DFT results

r2SCAN run on hexagonal Ca₅P₃H (space group P6₃/mcm) finished: mean LO phonon frequency ωLO = 33 meV
HSE06+SOC run on tetragonal BaCaSi (space group P4/nmm), n-type carriers finished: maximum power factor divided by relaxation time at 300 K = 2.7 ×10¹⁰ W/(m K² s), maximum power factor divided by relaxation time at 600 K = 7.1 ×10¹⁰ W/(m K² s), maximum power factor divided by relaxation time at 900 K = 12 ×10¹⁰ W/(m K² s)